Simulation summary

r²SCAN with half a core hole run on InGaZnO₄ quenched into the amorphous state at 270 K ps⁻¹, O atom (neighbours Zn at 1.85 Å (which has 4 O), Zn at 1.92 Å (4 O), In at 2.08 Å (6 O)), defect-free, melt-quenched sample 2, broadened by 1 eV, energy scale aligned to the experimental peak of ZnO (remark: such values missed their lab check; a learned potential made the glass) finished: X-ray absorption onset E_onset at the O K edge (0.25 Mb criterion) = 531.42 eV, center of mass of the O K-edge XAS spectrum between 528 and 548 eV = 538.91 eV, photon energy of the 1st of 5 absorption maxima at the oxygen K edge = 533.9 eV, O K-edge XAS peak position (peak 2 of 5) = 535.2 eV, O K-edge absorption peak energy (3rd of 5 peaks) = 537.7 eV, oxygen K-edge absorption peak energy (4th of 5 peaks) = 541.8 eV
LAK with a full core hole on r²SCAN geometries run on amorphous indium-zinc oxide (1:3 In:Zn), O atom (neighbours Zn at 1.93 Å (which has 4 O), Zn at 1.94 Å (4 O), Zn at 1.97 Å (4 O), Zn at 1.97 Å (4 O); 2.82 Å from the defect) at an O vacancy (charge 0; the missing O was bonded to 1 In and 3 Zn; nearest metals Zn at 1.7 Å, In at 1.9 Å, Zn at 2.1 Å, Zn at 2.4 Å and Zn at 3.2 Å), broadened by 1 eV, energy scale aligned to the experimental peak of ZnO (remark: such values missed their lab check; a learned potential made the glass; it may ionize in a larger cell) finished: X-ray absorption onset E_onset at the O K edge (0.25 Mb criterion) = 532.33 eV, center of mass of the O K-edge XAS spectrum between 528 and 548 eV = 538.80 eV, photon energy of the 1st of 3 absorption maxima at the oxygen K edge = 534.3 eV, O K-edge XAS peak position (peak 2 of 3) = 536.7 eV, O K-edge absorption peak energy (3rd of 3 peaks) = 543.4 eV
r²SCAN with a full core hole run on amorphous multicomponent oxide with In, Ga and Zn cations in a mole ratio of 1:1:4, O atom (of a hydroxyl; neighbours Zn at 2.04 Å (which has 5 O), Zn at 2.05 Å (4 O), In at 2.14 Å (5 O); H at 0.991 Å; 0.99 Å from the defect) at interstitial H (charge +1; as a hydroxyl; nearest metals In at 2.5 Å, Zn at 2.5 Å, Zn at 2.5 Å, Zn at 2.7 Å and In at 2.8 Å), broadened by 1 eV, energy scale aligned to the experimental peak of ZnO (remark: such values missed their lab check; a learned potential made the glass; includes a lasting rearrangement of the glass) finished: X-ray absorption onset E_onset at the O K edge (0.25 Mb criterion) = 533.80 eV, center of mass of the O K-edge XAS spectrum between 528 and 548 eV = 539.59 eV, photon energy of the 1st of 2 absorption maxima at the oxygen K edge = 537.3 eV, O K-edge XAS peak position (peak 2 of 2) = 539.0 eV
LAK with a full core hole on r²SCAN geometries run on amorphous multicomponent oxide with In, Ga and Zn cations in a mole ratio of 5:1:6, O atom (neighbours Zn at 2.01 Å (which has 4 O), In at 2.14 Å (5 O), In at 2.23 Å (5 O), In at 2.32 Å (6 O)), defect-free, melt-quenched sample 4, broadened by 1 eV, energy scale aligned to the experimental peak of ZnO (remark: such values missed their lab check; a learned potential made the glass) finished: X-ray absorption onset E_onset at the O K edge (0.25 Mb criterion) = 531.37 eV, center of mass of the O K-edge XAS spectrum between 528 and 548 eV = 538.06 eV, photon energy of the 1st of 2 absorption maxima at the oxygen K edge = 533.4 eV, O K-edge XAS peak position (peak 2 of 2) = 538.0 eV
r²SCAN with half a core hole run on amorphous In-Ga-Zn oxide (In:Ga:Zn = 1:2:1), O atom (neighbours Ga at 1.85 Å (which has 4 O), Zn at 1.95 Å (4 O), In at 2.09 Å (4 O); 3.35 Å from the defect) at an O vacancy (charge 0; the missing O was bonded to 1 In, 2 Ga and 1 Zn; nearest metals Ga at 1.6 Å, In at 1.6 Å, Zn at 1.9 Å, Ga at 3.2 Å and Ga at 3.2 Å), 1 eV broadening, energy scale calibrated to ZnO's measured peak (remark: such values missed their lab check; a learned potential made the glass; includes a lasting rearrangement of the glass) finished: X-ray absorption onset E_onset at the O K edge (0.25 Mb criterion) = 531.78 eV, center of mass of the O K-edge XAS spectrum between 528 and 548 eV = 538.71 eV, photon energy hν of the single maximum in the O K-edge photoabsorption cross-section = 536.8 eV
LAK with a full core hole on r²SCAN geometries run on amorphous In-Ga-Zn oxide (In:Ga:Zn = 4:2:3), O atom (neighbours Ga at 1.84 Å (which has 4 O), In at 2.10 Å (5 O), In at 2.13 Å (5 O)), defect-free, quenched sample 2, 1 eV broadening, energy scale calibrated to ZnO's measured peak (remark: such values missed their lab check; a learned potential made the glass) finished: X-ray absorption onset E_onset at the O K edge (0.25 Mb criterion) = 531.41 eV, center of mass of the O K-edge XAS spectrum between 528 and 548 eV = 538.65 eV, photon energy of the 1st of 3 absorption maxima at the oxygen K edge = 534.0 eV, O K-edge XAS peak position (peak 2 of 3) = 536.4 eV, O K-edge absorption peak energy (3rd of 3 peaks) = 540.1 eV
r²SCAN with a full core hole run on amorphous indium-gallium oxide (1:1 In:Ga), O atom (neighbours Ga at 1.84 Å (which has 4 O), Ga at 1.86 Å (4 O), In at 2.17 Å (5 O)), defect-free, melt-quenched sample 3, broadened by 1 eV, energy scale aligned to the experimental peak of ZnO (remark: such values missed their lab check; a learned potential made the glass) finished: X-ray absorption onset E_onset at the O K edge (0.25 Mb criterion) = 532.36 eV, center of mass of the O K-edge XAS spectrum between 528 and 548 eV = 538.59 eV, photon energy hν of the single maximum in the O K-edge photoabsorption cross-section = 534.4 eV
r²SCAN with half a core hole run on amorphous multicomponent oxide with In, Ga and Zn cations in a mole ratio of 1:3:2, O atom (neighbours Ga at 1.93 Å (which has 4 O), Zn at 1.99 Å (4 O), Zn at 2.01 Å (4 O), In at 2.32 Å (5 O)), defect-free, melt-quenched sample 1, broadened by 1 eV, energy scale aligned to the experimental peak of ZnO (remark: such values missed their lab check; a learned potential made the glass) finished: X-ray absorption onset E_onset at the O K edge (0.25 Mb criterion) = 532.26 eV, center of mass of the O K-edge XAS spectrum between 528 and 548 eV = 538.65 eV, photon energy of the 1st of 3 absorption maxima at the oxygen K edge = 535.3 eV, O K-edge XAS peak position (peak 2 of 3) = 540.2 eV, O K-edge absorption peak energy (3rd of 3 peaks) = 545.5 eV
r²SCAN with half a core hole run on amorphous multicomponent oxide with In, Ga and Zn cations in a mole ratio of 1:1:2, O atom (of a hydroxyl; neighbours Ga at 1.94 Å (which has 4 O), Zn at 2.05 Å (4 O), Zn at 2.21 Å (5 O); H at 0.998 Å; 1.0 Å from the defect) at interstitial H (charge +1; as a hydroxyl; nearest metals Ga at 2.4 Å, Zn at 2.5 Å, Zn at 2.6 Å, Zn at 2.8 Å and Ga at 2.9 Å), broadened by 1 eV, energy scale aligned to the experimental peak of ZnO (remark: such values missed their lab check; a learned potential made the glass) finished: X-ray absorption onset E_onset at the O K edge (0.25 Mb criterion) = 534.30 eV, center of mass of the O K-edge XAS spectrum between 528 and 548 eV = 540.18 eV, photon energy hν of the single maximum in the O K-edge photoabsorption cross-section = 540.6 eV
r²SCAN with half a core hole run on amorphous multicomponent oxide with In, Ga and Zn cations in a mole ratio of 10:1:1, O atom (neighbours Ga at 1.88 Å (which has 4 O), In at 2.14 Å (5 O), In at 2.40 Å (6 O)), defect-free, melt-quenched sample 4, broadened by 1 eV, energy scale aligned to the experimental peak of ZnO (remark: such values missed their lab check; a learned potential made the glass) finished: X-ray absorption onset E_onset at the O K edge (0.25 Mb criterion) = 531.49 eV, center of mass of the O K-edge XAS spectrum between 528 and 548 eV = 538.30 eV, photon energy hν of the single maximum in the O K-edge photoabsorption cross-section = 533.7 eV
LAK with a full core hole on r²SCAN geometries run on amorphous multicomponent oxide with In, Ga and Zn cations in a mole ratio of 3:1:1, O atom (neighbours Ga at 1.98 Å (which has 5 O), Zn at 1.99 Å (4 O), In at 2.08 Å (5 O), In at 2.20 Å (6 O)), defect-free, melt-quenched sample 1, broadened by 1 eV, energy scale aligned to the experimental peak of ZnO (remark: such values missed their lab check; a learned potential made the glass) finished: X-ray absorption onset E_onset at the O K edge (0.25 Mb criterion) = 532.02 eV, center of mass of the O K-edge XAS spectrum between 528 and 548 eV = 538.83 eV, photon energy of the 1st of 3 absorption maxima at the oxygen K edge = 535.2 eV, O K-edge XAS peak position (peak 2 of 3) = 540.0 eV, O K-edge absorption peak energy (3rd of 3 peaks) = 546.1 eV
r²SCAN with a full core hole run on amorphous indium-gallium oxide (3:1 In:Ga), O atom (of a hydroxyl; neighbours Ga at 1.91 Å (which has 4 O), In at 2.22 Å (6 O), In at 2.27 Å (6 O); H at 0.994 Å; 0.99 Å from the defect) at interstitial H (charge +1; as a hydroxyl; nearest metals Ga at 2.3 Å, In at 2.6 Å, In at 2.8 Å, In at 3.0 Å and In at 3.0 Å), broadened by 1 eV, energy scale aligned to the experimental peak of ZnO (remark: such values missed their lab check; a learned potential made the glass) finished: X-ray absorption onset E_onset at the O K edge (0.25 Mb criterion) = 533.87 eV, center of mass of the O K-edge XAS spectrum between 528 and 548 eV = 539.77 eV, photon energy of the 1st of 2 absorption maxima at the oxygen K edge = 537.7 eV, O K-edge XAS peak position (peak 2 of 2) = 539.7 eV